First-principles data

Task: estimate the DFT (r2SCAN) result for rhombohedral Sr-Au-Al compound Sr₃Au₂Al₇ in R-3m, No. 166.
Answer: average Bader volume of Sr 19.2 Å^3, average Bader volume of Au 30.6 Å^3 and average Bader volume of Al 20.3 Å^3

Task: estimate the DFT (r2SCAN) result for orthorhombic Pd-Au-Ga compound PdAu₁₄Ga in Amm2, No. 38.
Answer: average Bader volume of Pd 15.9 Å^3, average Bader volume of Au 17.7 Å^3 and average Bader volume of Ga 13.0 Å^3

Q: What does DFT (r2SCAN) give for triclinic Pd-Cu-Ag compound Pd₄Cu₄Ag in P-1, No. 2?
A: The average Bader volume of Pd is 15.6 Å^3, the average Bader volume of Cu is 11.6 Å^3 and the average Bader volume of Ag is 15.0 Å^3.

Task: estimate the DFT (r2SCAN) result for tetragonal CuNiS₂ (copper nickel sulfide) in P-4m2, No. 115.
Answer: average Bader volume of Cu 12.7 Å^3, average Bader volume of Ni 11.9 Å^3 and average Bader volume of S 21.3 Å^3

Task: estimate the DFT (r2SCAN) result for monoclinic Sr-Pd-Ga compound SrPd₃Ga₉ in C2/m, No. 12.
Answer: average Bader volume of Sr 17.6 Å^3, average Bader volume of Pd 18.6 Å^3 and average Bader volume of Ga 16.6 Å^3

Q: What does DFT (r2SCAN) give for tetragonal Ac₃Ta₂N₅S₂ in I4/mmm, No. 139?
A: The average Bader volume of Ac is 21.4 Å^3, the average Bader volume of Ta is 10.1 Å^3, the average Bader volume of N is 13.6 Å^3 and the average Bader volume of S is 26.9 Å^3.

Q: What does DFT (r2SCAN) give for orthorhombic Au-Ga-Al compound Au₃GaAl in Pmmn, No. 59?
A: The average Bader volume of Au is 22.9 Å^3, the average Bader volume of Ga is 13.8 Å^3 and the average Bader volume of Al is 6.6 Å^3.

Q: What does DFT (r2SCAN) give for tetragonal Ti-Cr-Rh compound Ti₃CrRh₂ in P4/mmm, No. 123?
A: The average Bader volume of Ti is 10.0 Å^3, the average Bader volume of Cr is 16.4 Å^3 and the average Bader volume of Rh is 20.1 Å^3.

Q: What does DFT (r2SCAN) give for orthorhombic Y-Ni-Ag compound Y₂NiAg₃ in Pmm2, No. 25?
A: The average Bader volume of Y is 16.4 Å^3, the average Bader volume of Ni is 19.6 Å^3 and the average Bader volume of Ag is 24.4 Å^3.

Q: What does r²SCAN+rVV10 give for orthorhombic CsCdCmSe₃ in Cmcm, No. 63?
A: The average Bader volume of Cs is 38.3 Å^3, the average Bader volume of Cd is 20.1 Å^3, the average QTAIM atomic volume of Cm is 20.5 Å^3 and the average Bader volume of Se is 37.4 Å^3.

Task: estimate the r²SCAN+rVV10 result for rhombohedral KAuCl₂ (potassium gold chloride) in R-3m, No. 166.
Answer: average Bader volume of K 21.4 Å^3, average Bader volume of Au 40.5 Å^3 and average Bader volume of Cl 34.7 Å^3

Task: estimate the DFT (r2SCAN) result for Ti4FeRh3 in P4/mmm.
Answer: average Bader volume of Ti 9.7 Å^3, average Bader volume of Fe 16.2 Å^3 and average Bader volume of Rh 20.0 Å^3